Simulation summary

Task: estimate the LDA on r2SCAN+rVV10 geometries result for a free-standing Hf$_{0.5}$Zr$_{0.5}$O$_{2}$ slab (parent phase: non-polar orthorhombic Pbcn, orientation: (101), cation layers: 8) (indices defined for lattice constants 4.9, 5.7, 5.2 Å, hafnium and zirconium occupying alternate planes, double-sided adsorption with 3 H$_{2}$O per side in a 41 Å² cell) (remark: not checked against measurements; sensitive to the arrangement of H).
Answer: magnitude of the difference between its faces' vacuum levels 0.01 eV